Computed values

| Crystal | Space group | Functional | Remark | Result |
|---|---|---|---|---|
| La2ScInO6 | P2_1/c | MACE-MPA-0 (machine-learned potential) | - | G_Hill 66.85 GPa; polycrystalline Young's modulus (Hill) 174.4 GPa; polycrystalline Poisson's ratio ν (Hill average) 0.304; v_L (polycrystal) 6.126 km s⁻¹; isotropic aggregate V_S 3.248 km s⁻¹; Debye temperature from elastic constants 448.6 K |
| SrSbO2Cl | Cmcm | PBEsol | - | G_Hill 28.02 GPa; polycrystalline Young's modulus (Hill) 71.76 GPa; polycrystalline Poisson's ratio ν (Hill average) 0.281; v_L (polycrystal) 4.281 km s⁻¹; isotropic aggregate V_S 2.364 km s⁻¹ |
| NbW4Mo2 | Fmm2 | PET-OMAD-S (machine-learned potential) | - | G_Hill 99.71 GPa; polycrystalline Young's modulus (Hill) 265.4 GPa; polycrystalline Poisson's ratio ν (Hill average) 0.331; v_L (polycrystal) 5.076 km s⁻¹; isotropic aggregate V_S 2.554 km s⁻¹; Debye temperature from elastic constants 339.6 K |
| Zr5TaRu8Ga2 | P2/m | PET-MAD-S 1.6 (machine-learned potential) | - | G_Hill 93.50 GPa; polycrystalline Young's modulus (Hill) 238.4 GPa; ω_max(Γ) of the simulation cell 268.4 cm^-1; polycrystalline Poisson's ratio ν (Hill average) 0.275; v_L (polycrystal) 5.440 km s⁻¹; isotropic aggregate V_S 3.032 km s⁻¹ |
| Zr12O3N | P312 | MACE-MPA-0 (machine-learned potential) | - | G_Hill 56.24 GPa; polycrystalline Young's modulus (Hill) 148.0 GPa; ω_max(Γ) of the simulation cell 436.8 cm^-1; energy relative to the composition-weighted average of Zr3O and Zr3N in their P-31c forms 1.725 meV atom⁻¹; polycrystalline Poisson's ratio ν (Hill average) 0.316; v_L (polycrystal) 5.630 km s⁻¹ |
| NbMo6 | R-3 | MACE-MPA-0 (machine-learned potential) | - | G_Hill 105.4 GPa; polycrystalline Young's modulus (Hill) 283.5 GPa; elastic stiffness c11 437.2 GPa; elastic stiffness c12 226.8 GPa; elastic stiffness c13 251.4 GPa; elastic stiffness c33 403.0 GPa |
| Cd2SiGePAs3 | P1 | PET-MAD-S 1.6+D3(BJ) (machine-learned potential) | - | G_Hill 32.68 GPa; polycrystalline Young's modulus (Hill) 84.49 GPa; ω_max(Γ) of the simulation cell 437.8 cm^-1; energy relative to the composition-weighted average of Cd2Si2PAs3 and Cd2Ge2PAs3 in their C2 forms -1.696 meV atom⁻¹; polycrystalline Poisson's ratio ν (Hill average) 0.293; v_L (polycrystal) 4.658 km s⁻¹ |
| Pd8Cd5Au3Bi2 | Cm | MACE-MPA-0 (machine-learned potential) | - | G_Hill 18.15 GPa; polycrystalline Young's modulus (Hill) 51.25 GPa; ω_max(Γ) of the simulation cell 148.7 cm^-1; energy relative to the composition-weighted average of Pd4Au4Bi and Pd4Cd4Bi in their I4/mmm forms -38.39 meV atom⁻¹; polycrystalline Poisson's ratio ν (Hill average) 0.412; v_L (polycrystal) 3.160 km s⁻¹ |
| ordered CdS0.6Te0.4 | Imm2 | PBEsol | - | G_Hill 16.07 GPa; polycrystalline Young's modulus (Hill) 43.63 GPa; polycrystalline Poisson's ratio ν (Hill average) 0.358; v_L (polycrystal) 3.663 km s⁻¹; isotropic aggregate V_S 1.725 km s⁻¹ |
| CsRb2Ag3P2 | R-3m | r²SCAN | - | G_Hill 11.46 GPa; polycrystalline Young's modulus (Hill) 29.87 GPa; elastic stiffness c11 39.41 GPa; elastic stiffness c12 13.27 GPa; elastic stiffness c13 19.56 GPa; elastic stiffness c33 46.37 GPa |
| Y4P3Bi | Pm-3m | PET-OMat-S (machine-learned potential) | - | G_Hill 46.76 GPa; polycrystalline Young's modulus (Hill) 115.0 GPa; elastic stiffness c11 169.2 GPa; elastic stiffness c12 21.50 GPa; elastic stiffness c44 34.13 GPa; ω_max(Γ) of the simulation cell 224.4 cm^-1 |
| PbCd3Se3S | Cm | PBEsol | - | G_Hill 10.24 GPa; polycrystalline Young's modulus (Hill) 28.10 GPa; ω_max(Γ) of the simulation cell 290.1 cm^-1; energy relative to the composition-weighted average of PbCd3S4 and PbCd3Se4 in their Cm forms -2.936 meV atom⁻¹; polycrystalline Poisson's ratio ν (Hill average) 0.371; v_L (polycrystal) 2.872 km s⁻¹ |
| Zn3NiO4 | Cmmm | r²SCAN | not the ground state | G_Hill 78.57 GPa; polycrystalline Young's modulus (Hill) 208.2 GPa; largest single-site spin moment (m_max) 1.666 μ_B; polycrystalline Poisson's ratio ν (Hill average) 0.325; v_L (polycrystal) 6.618 km s⁻¹; isotropic aggregate V_S 3.368 km s⁻¹ |
| MgCd3S4 | P-43m | PBEsol | - | G_Hill 17.54 GPa; polycrystalline Young's modulus (Hill) 48.00 GPa; energy relative to the composition-weighted average of CdS and MgS in their F-43m forms 0.464 meV atom⁻¹; polycrystalline Poisson's ratio ν (Hill average) 0.368; v_L (polycrystal) 4.475 km s⁻¹; isotropic aggregate V_S 2.043 km s⁻¹ |
| CoCuAl2 | Fm-3m | EAM (force field) | - | G_Hill 21.03 GPa; polycrystalline Young's modulus (Hill) 58.00 GPa; elastic stiffness c11 81.93 GPa; elastic stiffness c12 78.79 GPa; elastic stiffness c44 62.73 GPa; polycrystalline Poisson's ratio ν (Hill average) 0.379 |
| Ni8Au3 | C2/m | PET-OMat-S (machine-learned potential) | - | G_Hill 54.85 GPa; polycrystalline Young's modulus (Hill) 149.3 GPa; ω_max(Γ) of the simulation cell 255.5 cm^-1; polycrystalline Poisson's ratio ν (Hill average) 0.361; v_L (polycrystal) 4.479 km s⁻¹; isotropic aggregate V_S 2.090 km s⁻¹ |
| Zr2VFe3 | P6_3/mmc | MACE-MPA-0 (machine-learned potential) | - | G_Hill 44.94 GPa; polycrystalline Young's modulus (Hill) 122.8 GPa; elastic stiffness c11 257.6 GPa; elastic stiffness c12 107.5 GPa; elastic stiffness c13 100.9 GPa; elastic stiffness c33 239.4 GPa |
| Ag3SF2 | Immm | PET-MAD-S 1.6 (machine-learned potential) | - | G_Hill 10.51 GPa; polycrystalline Young's modulus (Hill) 30.17 GPa; polycrystalline Poisson's ratio ν (Hill average) 0.436; v_L (polycrystal) 3.671 km s⁻¹; isotropic aggregate V_S 1.239 km s⁻¹; Debye temperature from elastic constants 166.8 K |
| K2SeSO8 | P1 | MACE-MPA-0 (machine-learned potential) | - | G_Hill 7.57 GPa; polycrystalline Young's modulus (Hill) 19.81 GPa; ω_max(Γ) of the simulation cell 1169 cm^-1; energy relative to the composition-weighted average of KSO4 and KSeO4 in their P-1 forms 2.159 meV atom⁻¹; polycrystalline Poisson's ratio ν (Hill average) 0.308; v_L (polycrystal) 3.311 km s⁻¹ |
| ordered Mg0.6Cd0.2Hg0.2Se0.2Te0.8 | Cm | MACE-MPA-0+D3(BJ) (machine-learned potential) | - | G_Hill 12.48 GPa; polycrystalline Young's modulus (Hill) 33.89 GPa; ω_max(Γ) of the simulation cell 282.4 cm^-1; energy relative to the composition-weighted average of Cd4HgSeTe4 and Mg4HgSeTe4 in their Imm2 forms -0.310 meV atom⁻¹; polycrystalline Poisson's ratio ν (Hill average) 0.357; v_L (polycrystal) 3.369 km s⁻¹ |
| Au2PdSn | I-4m2 | MACE-MPA-0 (machine-learned potential) | - | G_Hill 14.14 GPa; polycrystalline Young's modulus (Hill) 40.65 GPa; elastic stiffness c11 119.6 GPa; elastic stiffness c12 103.2 GPa; elastic stiffness c13 102.2 GPa; elastic stiffness c33 130.5 GPa |
| Ta2Mo3 | R-3m | PET-OMat-S (machine-learned potential) | - | G_Hill 88.58 GPa; polycrystalline Young's modulus (Hill) 235.5 GPa; elastic stiffness c11 344.3 GPa; elastic stiffness c12 168.5 GPa; elastic stiffness c13 183.0 GPa; elastic stiffness c33 316.0 GPa |
| Ni3Cu2Al5 | Cmmm | PET-OMat-S (machine-learned potential) | - | G_Hill 53.38 GPa; polycrystalline Young's modulus (Hill) 142.2 GPa; polycrystalline Poisson's ratio ν (Hill average) 0.332; v_L (polycrystal) 6.030 km s⁻¹; isotropic aggregate V_S 3.024 km s⁻¹; Debye temperature from elastic constants 435.6 K |
| Au5Cu4Ga2 | C2/m | PET-OMat-S (machine-learned potential) | - | G_Hill 19.24 GPa; polycrystalline Young's modulus (Hill) 54.79 GPa; polycrystalline Poisson's ratio ν (Hill average) 0.424; v_L (polycrystal) 3.290 km s⁻¹; isotropic aggregate V_S 1.196 km s⁻¹; Debye temperature from elastic constants 162.3 K |
| In2SiS | P-4m2 | PBE0+SOC | - | G_Hill 27.72 GPa; polycrystalline Young's modulus (Hill) 71.32 GPa; elastic stiffness c11 104.6 GPa; elastic stiffness c12 28.23 GPa; elastic stiffness c13 43.42 GPa; elastic stiffness c33 66.87 GPa |
| Co2AlSi | P4/mmm | PET-OMat-S (machine-learned potential) | - | G_Hill 78.31 GPa; polycrystalline Young's modulus (Hill) 206.6 GPa; elastic stiffness c11 310.4 GPa; elastic stiffness c12 99.19 GPa; elastic stiffness c13 171.7 GPa; elastic stiffness c33 211.2 GPa |
| LaGa2Ge2 | P-3m1 | PET-OMat-S (machine-learned potential) | - | G_Hill 33.06 GPa; polycrystalline Young's modulus (Hill) 83.66 GPa; elastic stiffness c11 98.61 GPa; elastic stiffness c12 38.88 GPa; elastic stiffness c13 39.39 GPa; elastic stiffness c33 102.5 GPa |
| La2Fe2CoPtB4 | C222 | SevenNet-l3i5 (machine-learned potential) | - | G_Hill 49.44 GPa; polycrystalline Young's modulus (Hill) 128.8 GPa; ω_max(Γ) of the simulation cell 603.3 cm^-1; energy relative to the composition-weighted average of LaFeCoB2 and LaFePtB2 in their I-4m2 forms -8.339 meV atom⁻¹; polycrystalline Poisson's ratio ν (Hill average) 0.303; v_L (polycrystal) 4.737 km s⁻¹ |
| Nb6Zr2VCr3 | Cmmm | MACE-MPA-0 (machine-learned potential) | - | G_Hill 16.89 GPa; polycrystalline Young's modulus (Hill) 48.87 GPa; ω_max(Γ) of the simulation cell 208.5 cm^-1; energy relative to the composition-weighted average of Nb2VCr and Nb2ZrCr in their P4/mmm forms 48.53 meV atom⁻¹; polycrystalline Poisson's ratio ν (Hill average) 0.447; v_L (polycrystal) 4.762 km s⁻¹ |
| In6PAs5 | Cm | GFN1-xTB (tight binding) | - | G_Hill 13.35 GPa; polycrystalline Young's modulus (Hill) 37.05 GPa; ω_max(Γ) of the simulation cell 323.1 cm^-1; polycrystalline Poisson's ratio ν (Hill average) 0.388; H_V (empirical estimate) 2.016 GPa; v_L (polycrystal) 3.658 km s⁻¹ |
| Fr4HfTe4 | I-42m | PET-MAD-S 1.6+D3(BJ) (machine-learned potential) | - | G_Hill 2.36 GPa; polycrystalline Young's modulus (Hill) 6.64 GPa; elastic stiffness c11 19.90 GPa; elastic stiffness c12 6.51 GPa; elastic stiffness c13 7.53 GPa; elastic stiffness c33 21.89 GPa |
| CoCu2Pd6 | Immm | EAM (force field) | - | G_Hill 51.44 GPa; polycrystalline Young's modulus (Hill) 140.9 GPa; ω_max(Γ) of the simulation cell 212.5 cm^-1; energy relative to the composition-weighted average of CoPd8 and CoCu8 in their I4/mmm forms -8.824 meV atom⁻¹; polycrystalline Poisson's ratio ν (Hill average) 0.370; v_L (polycrystal) 4.758 km s⁻¹ |